Simulation summary

- H6MgPb2 [#139]: rev-vdW-DF2 (remark: doubtful: it relaxed to a cell whose proportions differ from the given one's by over 8%) calculated E_gap 0.0 eV
- FH2La [#191], +1.6% [11-20] uniaxial strain: HSE06@PBE calculated E_gap 3.1 eV
- LaO4Ta [#115]: DFT-PBE calculated E_gap 2.1 eV
- C2MoSi [#156], biaxially strained by +2% in the (10-10) plane: DFT-r2SCAN calculated E_gap 0.0 eV
- GaAsP2Se6 [P21], -2% biaxial strain in the (100) plane: PBE0@PBE calculated E_gap 1.5 eV
- HfN5Ta2Zr2 [#166]: rSCAN calculated E_gap 0.0 eV
- C2SiTi [#8]: LAK calculated E_gap 1.4 eV
- rock-salt SeSr [#225], +2.4% [001] uniaxial strain: PBE0 calculated E_gap 4.2 eV [experimental value: unstrained SeSr (NaCl type, Fm-3m): band gap = 3.81 eV (single crystal, 2 K, indirect, X conduction band to Gamma valence band)]